First-principles data

With MACE-MPA-0 (machine-learned potential), we obtain for monoclinic Zr-Ir-Fe-Co compound Zr$_4$Ir$_4$Fe$_3$Co (P2/m) a bulk elastic modulus of 188 GPa.
With mBEEF, we obtain for Bi at the Te position (BiTe) (next to 1 Au and 2 Sb) in monoclinic BaAuSbTe$_3$ (P2$_1$/m) (1 in 12) a theoretical HOMO-LUMO energy gap ΔE$_{HL}$ of 0.000 eV.